Simulation summary

La3Pt7Ag2 (R-3m) was studied in DFT (r2SCAN), where its interband contribution to ε2 at 3 eV equals 14 and its interband contribution to ε2 at 5 eV equals 8.3.
Within r2SCAN+rVV10, Ba3Sr2Mg2Au4 (P-3m1) is found to have an interband contribution to ε2 at 0.5 eV of 63, an interband contribution to ε2 at 0.75 eV of 48, an interband contribution to ε2 at 1 eV of 32, an interband contribution to ε2 at 1.25 eV of 25, an interband contribution to ε2 at 1.5 eV of 20 and an interband contribution to ε2 at 2 eV of 8.5.